We ran TASK on r2SCAN geometries on N-doped SiGe (F-43m, 3.7×10²⁰ cm⁻³, 1.56% of Ge sites substituted) (periodically doped ordered alloy, neutral dopants in the 3m-symmetric configuration, cell held at the pristine r2SCAN size and shape, no spin-orbit interaction) (remark: not checked against measurements) and found that its undoped-host L-valley offset E_L − E_c is 0.541 eV.